Simulation summary

crystal; system; theory; remark; log10(net TOF / s⁻¹) at 150 °C, without competing reactions; log10(net TOF / s⁻¹) at 250 °C, without competing reactions; log10(net TOF / s⁻¹) at 350 °C, without competing reactions
model SiOCH: methylated a-SiO₂, 2.8 Si-CH₃ nm⁻², 1.4 OH nm⁻²; "reaction O-H* + Ru(tmm)(CO)3 → O-Ru(CO)3(tmm·H)* (Ru(tmm)(CO)3 = tricarbonyl(trimethylenemethane)ruthenium) at a full inhibitor layer of acetic acid (bound by AcOH + OH* → C2H3O2* + H2O; 0.7 per nm²), 1.45 nm² periodic slab, gas held at 10 Pa"; transition-state theory on HSE06-D3(BJ)//r2SCAN+rVV10; "not checked against measurements; one patch of a glass that a learned potential made; the product can fall back, so it assumes a further step that takes 1 s; the slab may have a lower form; with estimated vibrations"; -28.9; -26.0; -24.1